First-principles data

Q: What does r2SCAN+rVV10 give for CdSnCl<sub>6</sub> (space group P312, #149)?
A: The formation energy is -1.25 eV/atom.

Q: What does r2SCAN give for the (331) surface of Pt2ZnAl (space group Fm-3m)?
A: The E<sub>surf</sub> is 1.33 J m-2.

Q: What does r2SCAN give for Li<sub>3</sub>AgCl<sub>4</sub> (space group P-43m, #215)?
A: The ion-clamped dielectric constant (r²SCAN) is 2.66.

Q: What does RPBE give for the (0001) surface of EuRh<sub>6</sub>Sb<sub>4</sub> (space group P-6m2, #187)?
A: The N adsorption energy (RPBE) is -0.37 eV, the O adsorption energy (RPBE) is -0.04 eV and the ΔE_N* − ΔE_O* (RPBE) is -0.33 eV.

Q: What does r2SCAN give for Rb2CaH4 (space group I4/mmm)?
A: The density ρ is 2.41 g/cm^3, the formation energy ΔE<sub>cp</sub> relative to the most competing phases is 4 meV atom⁻¹ and the E<sub>coh</sub> is 2.28 eV/atom.

Task: estimate the r2SCAN+rVV10 result for MgGa<sub>2</sub>GeO<sub>6</sub> (space group R3, #146).
Answer: formation energy -2.26 eV/atom

Q: What does our DFT code (r2SCAN) give for NbN on 1.8 nm HfO2 and 1 nm SiO2, cap plane with 1 La, oxygen plane with 3 N, second plane with 2 vacant?
A: The threshold gate voltage is 0.00649 V, the log10 gate leakage is -4.37 A/cm² and the gate effective work function is 4.23 eV.

Task: estimate the r2SCAN result for the (100) surface of Co4P6N12S (space group I-43m).
Answer: E<sub>surf</sub> 2.14 J m-2

Q: What does PBE give for CsTc<sub>2</sub>P<sub>2</sub> (space group I4/mmm, #139)?
A: The magnetic moment per atom is 0.00 Bohr magnetons per atom.

Task: estimate the VASP (HSE06 single points, Freysoldt) result for threefold-coordinated oxygen vacancy adjacent to Ti and Sr in HfO<sub>2</sub> at Δμ(O) = −4.5 eV (remark: Fermi level 2 eV below the conduction edge).
Answer: formation energy of the defect 2.33 eV

Task: estimate the PBE result for the (11-20) surface of CePa<sub>2</sub> (space group P6/mmm, #191).
Answer: E<sub>surf</sub> 1.14 J m-2

Task: estimate the the study of a defect (r2SCAN+rVV10, against HSE06's band edges) result for H at an interstitial site in Sc2S3-type Lu<sub>2</sub>Se<sub>3</sub>.
Answer: mid-gap defect formation energy in the most favourable chemical-potential limit 1.51 eV

Q: What does BEEF-vdW against the same mixture give for PtGe<sub>2</sub> (space group Pnnm, #58) (compare: mixture)?
A: The reaction energy for formation from competing phases with the BEEF-vdW functional is 19 meV atom⁻¹.

Q: What does r2SCAN give for H at an interstitial site in SmLu<sub>2</sub>Pd<sub>2</sub> (space group Cmmm, #65) (remark: 4f moments left out)?
A: The H binding energy (one added atom) is 0.83 eV, the volume occupied by a single inserted H atom is 0.8 Å³ and the M<sub>tot</sub>(host cell + one H atom) − M<sub>tot</sub>(host cell) is 0.00 μB.

Task: estimate the BEEF-vdW result for DyScGa<sub>6</sub> (space group Fm-3m, #225) (remark: 4f levels left out).
Answer: calculated bandgap 0.00 eV

Task: estimate the r2SCAN result for CaBeGe (space group P4/nmm, #129).
Answer: modulus of elasticity in shear 48 GPa and E 115 GPa

Task: estimate the r2SCAN+rVV10 result for Tl3VSe4 (space group I-43m).
Answer: density ρ 7.05 g/cm^3, formation energy ΔE<sub>cp</sub> relative to the most competing phases -48 meV atom⁻¹ and E<sub>coh</sub> 3.48 eV/atom

Q: What does PBEsol give for La<sub>2</sub>MgGa<sub>2</sub> (space group P4/mbm, #127)?
A: The calculated bandgap is 0.00 eV.

Task: estimate the r2SCAN result for Eu<sub>2</sub>Ir<sub>2</sub>GaC (space group Immm, #71).
Answer: magnetic moment per atom 2.27 Bohr magnetons per atom

Q: What does r2SCAN give for ThCr2Si2-type LuIr<sub>2</sub>Si<sub>2</sub>?
A: The formation energy is -1.12 eV/atom.

Task: estimate the DFT code (PBE) result for Rh<sub>3</sub>Ru/Ru/Pt(111) under +2% strain.
Answer: center of the d band -1.91 eV, lowest energy of exchange with the subsurface layer 0.20 eV, ΔE(OH) − ΔE<sub>scaling</sub>(OH) -0.18 eV and oxygen reduction overpotential 1.75 V

Task: estimate the r2SCAN+rVV10 result for CdGeO3 ilmenite (space group R-3).
Answer: magnetic moment per atom 0.00 Bohr magnetons per atom

Task: estimate the r2SCAN result for Ra<sub>3</sub>Y<sub>2</sub>O<sub>5</sub>Se (space group P4/mmm, #123).
Answer: volume 21.3 Å³/atom

Q: What does r2SCAN give for PtBe (space group P2<sub>1</sub>3, #198)?
A: The volume is 11.8 Å³/atom.

Task: estimate the PBEsol rigid separation result for TiN on 2.75 nm HfO2 and 0.4 nm SiO2, cap plane with 1 Sc, oxygen plane with 3 vacant, contact plane with 4 vacant.
Answer: ideal work of separation 8.79 J m-2

Task: estimate the HSE (33% exact exchange) defect energies in mass action result for SnS:Na (N_Na = 10^18.56 cm⁻³, T<sub>growth</sub> = 300 °C, anion share = 1).
Answer: log₁₀ of the free-hole density n<sub>h</sub> in cm⁻³ 18.57 and μ − μ<sub>sat</sub> -0.104 eV

Task: estimate the r2SCAN+rVV10 result for Na3TaCl2F6 (space group P21).
Answer: formation energy -3.00 eV/atom

Task: estimate the r2SCAN result for Cs3PtH5 (space group P4/mbm).
Answer: density ρ 4.80 g/cm^3, formation energy ΔE<sub>cp</sub> relative to the most competing phases 3 meV atom⁻¹ and E<sub>coh</sub> 2.59 eV/atom

Q: What does r2SCAN give for Re4As6Se3 (space group R3m)?
A: The magnetic moment per atom is 0.00 Bohr magnetons per atom.

Q: What does VASP (PBEsol) give for a crystal of Cu<sub>2</sub>O with sodium doping of 10^15 per cm³, thermally annealed at 500 °C following 500 °C growth at anion share 0.6 under hydrogen at 10^0 bar (remark: hydrogen from H2 or its compound with the anion, whichever gives it the lower chemical potential)?
A: The acceptor ionisation energy is 0.145 eV and the log10 of the compensating charge concentration in cm⁻³ is 12.75.

Task: estimate the r2SCAN result for YIn(PO<sub>4</sub>)<sub>2</sub> (space group I-4m2, #119).
Answer: elongation of the equilibrium morphology 1.9, degree of flatness of the equilibrium particle shape 1, area fraction of the dominant facet family in the Wulff shape 68 %, weighted surface energy γ̄ (Wulff shape) 0.84 J m-2, 5 nm particle formation energy -2.661 eV/atom and particle sphericity from the Wulff construction 0.83

Q: What does r2SCAN give for Na<sub>2</sub>ThAs<sub>2</sub> (space group P-3m1, #164)?
A: The magnetic moment per atom is 0.00 Bohr magnetons per atom.